First-principles data

crystal, space group, case, theory, remark, ionization potential [eV]
indium aluminum telluride InAlTe3, P21/c, "(100) surface plane, 12.4 Å thick", r²SCAN+D4, -, 5.68
(11-20) Al3InP2Sb2 surface, P3m1, 10.4 Å thick, DFT (r2SCAN), -, 5.18
(100) Cu2SrSiS4 surface, I-42m, 15.3 Å thick, HSE03, -, 5.46
(10-11) ilmenite-type ZnGeO3 surface, R-3, 12.4 Å thick, hybrid DFT (HSE06), -, 8.17
(110) Pb4GeTe5 surface, I4, 14.2 Å thick, HISS, -, 4.96
tantalum selenide Ta2Se3, P21/m, "(010) surface plane, 5.0 Å thick", DFT (r2SCAN), -, 4.75
(110) ordered Rb0.2K0.8F surface, C2/m, 10.8 Å thick, r²SCAN+D4, -, 5.64
francium indium oxide FrInO2, I-42d, "(110) surface plane, 20.2 Å thick", HISS, doubtful: the cell may not be fully relaxed, 5.84
SrAu2SnS4, I222, "(010) surface, 7.6 Å film", hybrid DFT (HSE06), -, 6.32
(001) CrSbSe surface, P213, 12.6 Å thick, DFT-PBEsol, -, 4.80
rubidium potassium silver telluride RbKAg2Te2, P-3m1, "(11-20) surface plane, 7.1 Å thick", hybrid DFT (HSE06), -, 4.94
HgBiAs, P3m1, "(11-20) surface, 10.2 Å film", HISS+SOC, doubtful: this k-mesh is coarse for a metal, 4.58